DFT results

Crystal  Symmetry  Case  Theory  PCE under a 450 nm laser [%]  PV cell open circuit voltage under laser light (λ = 450 nm) [V]  Zero-bias spectral responsivity (SR) at a laser wavelength of 450 nm [mA/W]  Fill factor under 450 nm laser illumination [%]
TeS₇  No. 14  light: 450, lifetime: 1, gap: HSE06, bands: semilocal  a photovoltaic cell's simulation (drift-diffusion, with HSE06's gap and AMSET on r2SCAN's bands)  47.7  1.90  335  75